ordered CoGe0.5Si0.5(0 1 1) slab (#4), spin-restricted / r²SCAN / surface energy per unit area: 1.65 J m-2
BaSrScGaSnO3 (#129) / PBEsol / magnetic moment per atom: 0.00 μB per atom
SnGeO4 (P-421m) / r²SCAN / mass density: 6.61 g/cm³ / cohesive energy of the solid: 4.85 eV/atom
cadmium metaarsenate (#162), gap: G0W0, wavelength: 589, thickness: 500 / r2SCAN+rVV10 with independent particles and G0W0's gap / variation of the optical absorption onset with polarisation: 0.23 eV / absorption coefficient at 589 nm: 0.00 per μm / maximum theoretical power conversion efficiency (PCE) of a solar absorber layer 500 nm thick: 0.0 % / high-frequency dielectric constant ε∞ in the independent-particle approximation: 3.46 / Abbe number Vd: 57.6